First-principles data

| crystal | space group | system | theory | remark | result |
|---|---|---|---|---|---|
| defect complex of an oxygen vacancy and an added nitrogen atom near the a-HfO2/a-In3GaZn2O8 heterointerface | - | 0.1 Å from interface 1 on the amorphous HfO2 side | TASK | one site in one model; a metastable level in HSE06; includes a wider rearrangement of the stack; the same calculation in HSE06 missed its lab check | E_t − E_v (+4/+3), a-In3GaZn2O8 0.84 eV; E_t − E_v (+3/+2), a-In3GaZn2O8 0.59 eV |
| clean AlN(000-1)-2×2 with Al adatoms | - | reaction NH3(g) → NH2* + H* (dissociative adsorption; NH2 goes to the Al adatom and H to the N rest atom) at an adatom and the nearest rest atom (bare Al and bare N), 1.00 nm² cell | rev-vdW-DF2//r²SCAN+rVV10 | r2SCAN+rVV10 missed its lab check on barriers | activation barrier from the adsorbed state 0.29 eV; relative energy of the transition state (zero = separated reactants) -1.42 eV; reverse barrier 1.54 eV |
| W2C | P-31m | dissolved Co, rich limits set by the pure elements or spontaneous vacancies, ignoring other compounds | RPBE on r²SCAN geometries | not checked against measurements | Q_int (equilibrium, W-rich, from the most stable site) 3.93 eV; Q_int (equilibrium, C-rich, from the most stable site) 3.98 eV |
| amorphous InGaZnO4 of low density (4.75 g/cm³) | - | Zn atom (bonded to 4 O; 2.79 Å from the defect) at interstitial H (charge -1; as a hydroxyl; nearest metals Zn at 2.6 Å, In at 2.7 Å, Ga at 2.7 Å, Zn at 2.8 Å and Ga at 2.9 Å) | HSE06 on r²SCAN geometries | such values missed their lab check; a learned potential made the glass; metals trap two of the electrons, and in HSE06 such forms are almost never as stable as charge +1; includes a lasting rearrangement of the glass | C_Q (e²qQ/h) of ⁶⁷Zn -11.2 MHz |
| cubic InAs | F-43m, #216 | fluorine-on-arsenic substitution (F_As), defect charge +2, F in a relaxed off-site position, scattering by free carriers excluded | r²SCAN + T-matrix and Boltzmann transport | this method missed its lab check on dopants that give free carriers; the defect's scattering is probably a little low; the host's gap nearly or wholly closes in this functional; rough, as a distortion around the defect is nearly unstable | phonon thermal conductivity at room temperature and a defect density of 1 × 10¹⁷ cm⁻³ 24.0 W/(m K); lattice component of the thermal conductivity at room temperature with 1 × 10¹⁸ defects per cm³ 22.4 W/(m K); κ_lat(300 K) at a defect concentration of 1×10¹⁹ cm⁻³ 16.0 W/(m K); lattice thermal conductivity at room temperature for a defect concentration of 1 × 10²⁰ cm⁻³ 7.84 W/(m K); κ_L at room temperature with 1 × 10²¹ defects/cm³ 3.06 W/(m K) |
| Σ5 (210) symmetric tilt grain boundary about the [001] axis in L12 Al3Sc, with Si substituting for Sc | - | boundary loaded with 0.89 solute atoms per nm² | LAK + Landauer transport | the same calculation in r2SCAN missed its lab check on pure metals' clean boundaries; may not be converged | change in specific resistance relative to the clean grain boundary 0.31 fΩ m²; RA product 1.87 fΩ m²; mean reflection coefficient for electrons 51.8 %; Landauer conductance per unit cross-sectional area 0.2771 ×10¹⁵ S/m² |
| the reaction MoO2I* → MoO2* + I* on Si-terminated hexagonal MoSi2(10-11) | - | - | r²SCAN+rVV10//rev-vdW-DF2 | the same calculation in rev-vdW-DF2 missed its lab check; the barrier may be too low, as DFT didn't follow the whole path | activation energy (E_a) relative to the adsorbed reactant state 0.73 eV |
| gaseous SrS | - | name: strontium monosulfide | binary-encounter-Bethe (BEB) theory on Hartree-Fock orbitals with an ωB97M-V threshold | not checked against measurements | electron-impact TICS at 8 eV 2.37 Å²; electron-impact TICS at 10 eV 5.41 Å²; electron-impact TICS at 12 eV 7.77 Å²; electron-impact TICS at 15 eV 10.2 Å²; electron-impact TICS at 20 eV 12.5 Å²; electron-impact TICS at 30 eV 14.3 Å² |
| pair of neutral Be and Lu atoms in vacuum | - | lowest state found, referenced to the free atoms | scalar-relativistic r²SCAN | not checked against measurements | E_int at R = 1.6 Å 4.143 eV; E_int at R = 1.8 Å 1.838 eV; E_int at R = 2 Å 0.358 eV; E_int at R = 2.2 Å -0.344 eV; E_int at R = 2.4 Å -0.630 eV |
| cubic In1 P1 | F-43m, #216 | perfect 0° (screw) dislocation, Burgers vector 1/2⟨110⟩, line along ⟨110⟩, core structure: shuffle set, in the middle of a six-membered ring, dipole array with cores 20 Å apart | r2SCAN | not checked against measurements | θ_min (dislocation core) 90 °; max. bond angle in the core region 133 °; minimum relative change in atomic Voronoi volume at the dislocation core, relative to bulk -3.0 %; max. ΔV/V_bulk of the atomic Voronoi cells at the core 1.0 % |
| amorphous SiO2 with 4.1 OH/nm² | - | reaction O-H* + MoO2Cl2 → O-MoO2Cl* + HCl at a full inhibitor layer of (3-aminopropyl)triethoxysilane (bound by APTES + H* → SiC7H18NO2* + C2H6O; 1.4 per nm²), supercell area of 1.45 nm² | HSE06-D3(BJ)//r²SCAN+rVV10 | not checked against measurements; one patch of a glass that a learned potential made; the separated products may be too high; the slab has a lower form | ΔE_r for non-interacting reactants going to non-interacting products -0.19 eV |
| bare Ru(0001) surface | - | reaction Ru(EtCp)2 → C14H17Ru* + H* (by C-H scission; Ru(EtCp)2 = bis(ethylcyclopentadienyl)ruthenium) at a full inhibitor layer of thiophene (bound by thiophene → C4H4S*; 2.5 per nm²), less one molecule per cell,, in-plane cell area 1.57 nm², pressure of the gas 10 Pa | transition-state theory on optB88-vdW//r²SCAN+rVV10 | not checked against measurements; an unconfirmed saddle; with estimated vibrations | Arrhenius activation energy of the reaction from the adsorbed state at 250 °C 0.65 eV; decadic logarithm of the rate coefficient in s⁻¹ for reaction out of the adsorbed state at 250 °C 6.5; log10 of the backward rate constant (s⁻¹) at 250 °C 10.0; log10 of the reaction probability per surface collision at 250 °C -0.5 |